Calculated properties

When a defect pair of a C-for-Si substitution and an O-for-N substitution (C_Si–O_N) in beta-Si3N4 [P6_3/m] (defect charge 0, Cs point symmetry) is calculated with RPBE at r2SCAN's lattice, the mean C–N distance (defect C to 3 N neighbours) is 1.455 Å and the mean O–Si distance (defect O to 2 Si neighbours) is 1.648 Å.
We ran r2SCAN+rVV10 on the removal of one surface atom as SiH2(g) on initially clean Si(111)-(2×2) adatom–rest-atom surface after adsorption of 3.9 H atoms per nm² (1.53 nm² supercell) (remark: not checked against measurements; an upper bound) and found that its ΔE_removal at the most favorable site found, with any ligands drawn from the surface is 4.97 eV.